DFT results

formula	space group	system	functional	remark	result
gas-phase EI fragmentation IrOI + e⁻ → [IrO]⁺ + I + 2e⁻	-	-	CCSD(T)//ωB97X-D3(BJ)	not checked against measurements; some of this molecule's thresholds have a large triples correction; a ground state's spin is unsure	E_th (thermochemical, 0 K) 12.25 eV
CaPd5	P6/mmm	r2SCAN structure	LAK	-	v_F (Fermi-surface average) 4.86 ×10⁵ m/s
a-Si:H with 10 at.% H (H12Si108 model)	-	reaction Si-Si + NH3 → Si-NH2 + H-Si of one molecule with one Si-Si bond, at one 2.37 Å bond picked as typical, with the attacked Si bonded to 4 Si, and the leaving Si to 4 Si at angles of 90°, 96° and 116° to the bond, before the molecule comes	r²SCAN+rVV10	a learned potential made the glass	net charge on the attacked Si by Bader partitioning 0.00 e; net atomic charge of the leaving Si from Bader analysis 0.03 e
clean (111) surface of copper	-	reaction [C2H3O2]* + HfCl4 → Cl* + [C2H3O2]HfCl3* at a full inhibitor layer of acetic acid (bound by AcOH → C2H3O2* + ½ H2; 6.7 per nm²), less one molecule per cell,, 1.48 nm² slab cell, gas phase at 10 Pa	transition-state theory on optB88-vdW//r²SCAN+rVV10	not checked against measurements; a higher saddle may lie on the way; from a constrained structure, not a true saddle; with estimated vibrations	k_B T² d ln k/dT for the reaction from the adsorbed state at 250 °C 0.58 eV; log10[k(250 °C)/s⁻¹] for the adsorbed precursor state reacting 7.6; base-10 logarithm of the reverse rate coefficient in s⁻¹ at 250 °C 11.1; log10 of the gross forward rate per site in s⁻¹ at 250 °C, not corrected for the reverse reaction 4.1
gas-phase dissociative ionization e⁻ + TiCp(OMe)2 → TiCp(OMe) + OCH3⁺ (rearranged) + 2 e⁻	-	-	B2GP-PLYP-D3(BJ)//ωB97X-D3(BJ)	not checked against measurements	E_th (thermochemical, 0 K) 11.65 eV
CuAl	C2/m	interstitial Cl, cell with β = 125°	LAK + defect scattering theory	not checked against measurements; a host atom left its site as it relaxed	orientationally averaged specific residual resistivity (dilute limit) 20.7 μΩ cm per at.%
RuSn2	No. 140	structure optimized with r2SCAN	LAK + Boltzmann transport with a constant mean free path	the same calculation in r2SCAN missed its lab check	apparent carrier conc. n_Hall at 295 K (from magnitude of avg. R_H) 3.76 ×10²² cm⁻³; Hall mobility per nm of mean free path at 295 K 1.51 cm²/Vs
gas-phase dissociative ionization e⁻ + GaH2(NHMe) → GaH2 + NHMe⁺ (rearranged) + 2 e⁻	-	-	B2GP-PLYP-D3(BJ)//ωB97X-D3(BJ)	not checked against measurements	E_th (thermochemical, 0 K) 9.69 eV
Ru2Al3	No. 139	-	LAK	not checked against measurements	ρ₀λ product along a (constant mean free path approximation) 13.9 ×10⁻¹⁶ Ω m²; product of bulk resistivity and electron mean free path for current along c, with constant mean free path 31.8 ×10⁻¹⁶ Ω m²; direction-averaged ρ₀λ product (constant mean free path approximation) 17.1 ×10⁻¹⁶ Ω m²
rhodium metal	No. 225	vacancy-mediated Cu diffusion, substitutional on the Rh site, paired with V_Rh	RPBE on r²SCAN geometries	the same calculation in r2SCAN missed its lab check on differences between solutes	activation energy of diffusion with equilibrium vacancies 3.26 eV; diffusion activation energy at constant vacancy concentration 1.50 eV
gas-phase reaction Al(OEt)3 + H2O → Al(OH)(OEt)2 + EtOH	-	-	CCSD(T)//PBE0-D3(BJ)	not checked against measurements; the saddle lies below the separated products; the reactants first form a complex; the barrier from the reactants' complex may be much higher	single-step enthalpy barrier at 298 K from separated reactants -61.9 kJ mol⁻¹
dissociative ionization of gaseous MoFCl4 into MoCl4 + F⁺ + 2 e⁻ by electron impact	-	-	r²SCAN-D4//ωB97X-D3(BJ)	not checked against measurements	E_th (thermochemical, 0 K) 21.10 eV
reaction HCl* → Cl* + H* on Al-terminated θ-CuAl2(001) precovered with 9.6 Cl per nm²	-	supercell area of 1.46 nm²	RPBE//rev-vdW-DF2	the surface itself rearranges; an adsorbed state may be short-lived; the layer has a lower arrangement that the search missed; may include a further rebuilding of the surface	E_a of the reverse step, with the products adsorbed apart as the reference 1.55 eV
bare Mo(110)	-	Ti atom (in ClTi; bonded to Cl, and to 4 Mo of the surface) of the adsorbed product of the step TiCl2* → TiCl* + Cl* (earlier: TiCl4 dissociates at its bond to Cl, then the fragment gives Cl to the face), coverage 0.89 per nm²	r²SCAN+rVV10	the product may have lower forms	length of the Ti–Cl bond 2.33 Å; d_min(Ti_ads–Mo_surf) 2.54 Å; maximum Ti–Mo bond distance to the substrate 2.93 Å; vertical distance above the highest heavy atom of the adsorbate-free surface 2.0 Å
amorphous Si3N4 with 4.3 NH2 and 4.3 NH per nm²	-	reaction N-H* + BuCHCH2 → N-(BuCHCH2·H)* (BuCHCH2 = 1-hexene), 1.16 nm² cell, gas at 10 Pa	transition-state theory on optB88-vdW//r²SCAN+rVV10	r2SCAN+rVV10 missed its lab check on sticking probabilities; its edge-sharing tetrahedra may be unusually reactive; one patch of a glass that a learned potential made; the slab has a lower form	log10 of the net rate per site in s⁻¹ at 150 °C, for this reaction in the absence of competing ones -17.0; log10 of the net rate per site in s⁻¹ at 250 °C, for this reaction in the absence of competing ones -14.2; log10 of the net rate per site in s⁻¹ at 350 °C, for this reaction in the absence of competing ones -12.2; log10 of the net rate per site in s⁻¹ at 450 °C, for this reaction in the absence of competing ones -10.8
adsorbed RuO4 on alpha-cristobalite SiO2(101), 4.9 single SiOH/nm²	-	not dissociated, surface concentration 0.61E14 cm-2	rev-vdW-DF2//r²SCAN+rVV10	the same calculation in r2SCAN+rVV10 missed its lab check	adsorption energy, negative when adsorption is favourable -0.33 eV
gaseous WOCl3	-	p = 10 Pa, p(N2) = 100 Pa	unimolecular rate theory on ωB97M-V//PBE0-D3(BJ)	this method missed its lab check on main-group rates; a ground state's spin is unsure	upper-limit log10 k_tot (k_tot in s⁻¹), single-step unimolecular dissociation, all channels, 100 °C -33.7; upper-limit log10 k_tot (k_tot in s⁻¹), single-step unimolecular dissociation, all channels, 200 °C -23.3; upper-limit log10 k_tot (k_tot in s⁻¹), single-step unimolecular dissociation, all channels, 300 °C -16.7; upper-limit log10 k_tot (k_tot in s⁻¹), single-step unimolecular dissociation, all channels, 400 °C -12.1
2H-MoSe2 (P63/mmc) with N on 2.08% of the Se sites (6.7×10²⁰ cm⁻³)	-	bulk layered crystal, periodic array of neutral dopants, at the undoped r2SCAN+rVV10 lattice, no spin-orbit coupling	TASK on r²SCAN+rVV10 geometries	not checked against measurements; its carriers are neither clearly free nor bound	energy of the conduction valley at 0.25 of the way from K to H relative to the band edge (undoped host) 0.033 eV; change on doping in the energy of the conduction valley at 0.25 of the way from K to H relative to the band edge -0.102 eV; depth of the valence valley at K below the valence band edge (undoped host) 0.329 eV
iridium	No. 225	substitutional F (F_Ir)	RPBE	not checked against measurements; may not be converged with the cell's size	formation energy relative to the most stable F site 0.00 eV
twin boundary on the (10-13) plane of WC-type TaN	-	-	LAK + Landauer transport	the same calculation in r2SCAN missed its lab check on pure metals' clean boundaries; sensitive to the cell, as the crystal has few channels	area-normalized resistance 106 fΩ m²; average probability of electron reflection 67.5 %; area-normalized Landauer conductance 0.006377 ×10¹⁵ S/m²
O interstitial in amorphous In-Ga-Zn-O (In:Ga:Zn = 3:1:1)	-	at a site where it rests at charge 0 as a peroxide ion, with O bonded to In at 2.16 Å, In at 2.19 Å, and O bonded to In at 2.16 Å, In at 2.19 Å, Zn at 2.48 Å, Fermi level at the conduction band minimum, against ½O2	DFT (r2SCAN)	a learned potential made the glass; not checked against measurements, and a related check on crystals missed; one site in one model	ΔE_f (charge 0) 0.88 eV; ΔE_f (charge -2) -0.30 eV
the gas-phase reaction ZnEtCl → ZnHCl + C2H4	-	-	ωB97M-V//PBE0-D3(BJ)	not checked against measurements	ΔrH(298 K) 104.2 kJ mol⁻¹; reaction Gibbs energy, Δ_rG, at T = 298 K and p = 1 bar 65 kJ mol⁻¹; reaction Gibbs energy, Δ_rG, at T = 500 K and p = 1 bar 37 kJ mol⁻¹; reaction Gibbs energy, Δ_rG, at T = 700 K and p = 1 bar 9 kJ mol⁻¹
Ga–Ta pair (neutral atoms, isolated)	-	lowest-energy electronic solution found, vs. two non-interacting atoms	scalar-relativistic LDA	not checked against measurements	E_int at R = 0.35 Å 7898.7 eV; E_int at R = 0.4 Å 5326.1 eV; E_int at R = 0.45 Å 3724.8 eV; E_int at R = 0.5 Å 2674.1 eV; E_int at R = 0.6 Å 1423.3 eV; E_int at R = 0.7 Å 774.1 eV
amorphous Si2N2O surface model with NH2, OH and NH groups at respective areal densities of 1.7, 3.4 and 3.4 nm⁻²	-	reaction Ru(tmm)(CO)3 → Ru(tmm)(CO)2* + CO (Ru(tmm)(CO)3 = tricarbonyl(trimethylenemethane)ruthenium), 1.18 nm² slab cell, gas phase at 10 Pa	transition-state theory on HSE06-D3(BJ)//r²SCAN+rVV10	not checked against measurements; its edge-sharing tetrahedra may be unusually reactive; one patch of a glass that a learned potential made; the slab has a lower form; with estimated vibrations	E_a,des of the gaseous product at 250 °C (Arrhenius) 0.20 eV; log10 of the rate coefficient for desorption of the gaseous product in s⁻¹ at 250 °C 11.4
aluminum nitride	No. 186	periodically ordered alloy containing 1 Fe_Al per 8 Al lattice sites, B4 parent lattice, cell formula Al7FeN8, cell symmetry P3m1, total charge 0, shear plane (10-10), shear direction [-12-10], all other stresses zero	DFT (r2SCAN)	-	relative volume change at 21% shear strain -2.0 %; relative volume change at 22.9% shear strain -2.5 %; relative volume change at 24.5% shear strain -3.0 %; relative volume change at 26.2% shear strain -3.6 %; relative volume change at 28% shear strain -4.4 %
O substituting for one Si atom at a depth of 1.4 Å in Si-terminated NiSi2(111)	-	O moves off-site on relaxation	r²SCAN+rVV10 on rescaled rev-vdW-DF2 geometries	the same calculation in rev-vdW-DF2 missed its lab check on pure metals; metastable, as the impurity lies lower away from the site	E_sub (O from H2O(g) − H2(g), Si to Si(s)) 1.93 eV; segregation energy E_seg with respect to the same type of site at a depth of 4.6 Å (negative if this site is favoured) 0.20 eV
CCHCHCC* → CHCHCC* + C* on Al/Ir-terminated IrAl(110)	-	-	harmonic transition-state theory on rev-vdW-DF2	this method missed its lab check on barriers; the barrier may be too low, as DFT didn't follow the whole path	log10 of the forward rate coefficient in s⁻¹ at 200 °C -6.1; log10 of the forward rate coefficient in s⁻¹ at 300 °C -2.7; log10 of the forward rate coefficient in s⁻¹ at 400 °C -0.3; common logarithm of the rate constant of the back reaction in s⁻¹ per site, at 300 °C and unit coverages 4.8
single F-for-O substitution in an amorphous oxide with cation composition In:Ga:Zn = 4:1:1	-	first shell of the O site before the defect is introduced: Zn at 1.96 Å, In at 2.09, 2.14 and 2.20 Å	DD-PBE0	a learned potential made the glass; not checked against measurements; one site in one model	reaction energy E_r for occupying the vacant O site from ½F2 (charge state going from 0 to +1, electron chemical potential at the CBM, negative if downhill) -4.45 eV; reaction energy E_r for occupying the vacant O site from ½F2 (charge state going from +2 to +1, electron chemical potential at the CBM, negative if downhill) -4.41 eV
gas-phase DEA reaction RhCl(CO) + e⁻ → Rh(CO)⁻ + Cl	-	-	ωB97M-V//ωB97X-D3(BJ)	not checked against measurements; unsure, as CCSD(T) disagrees; a ground state's spin is unsure	E_th (thermochemical, 0 K) 2.43 eV
F on O's site in amorphous In-Zn oxide (In:Zn = 1:2)	-	mean over sites, Fermi level at the conduction band minimum, against ½F2 and ½O2	DD-PBE0	a learned potential made the glass; not checked against measurements; some sites trap no further electrons	ΔE_f (charge +1) -0.96 eV
COS adsorbed on the bare (0001) facet of Ru	-	not dissociated, surface concentration 0.99E14 cm-2	r²SCAN+rVV10	this method missed its lab check; at best metastable, as a reacted form is lower in r2SCAN+rVV10	adsorption energy, negative when adsorption is favourable -0.78 eV
an interstitial O2 molecule in amorphous In-Zn oxide (In:Zn = 2:1)	-	at a site beside a void where it rests at charge 0 as a triplet O2 molecule, with O bonded to no metal, and O bonded to Zn at 2.27 Å, Zn at 2.45 Å, Fermi level at the conduction band minimum, against O2 gas	HSE06 (relaxed in HSE06)	a learned potential made the glass; not checked against measurements, and a related check on crystals missed; without dispersion; one site in one model	ΔE_f (charge 0) 1.19 eV; ΔE_f (charge -1) 0.88 eV; ΔE_f (charge -2) 0.61 eV